Computed values

| Formula | Space group | Functional | Remark | net spin moment [Bohr magnetons per atom] |
|---|---|---|---|---|
| InN2Y | R-3m, no. 166 | r2SCAN+rVV10 | - | 0.0 |
| AsHgNa | Pnma, no. 62 | r2SCAN+rVV10 | - | 0.0 |
| Co3Cu4 | I4/mmm, no. 139 | r2SCAN | the magnetic order is undecided | 0.0 |
| Be4SiC3 | R-3m | r2SCAN | - | 0.0 |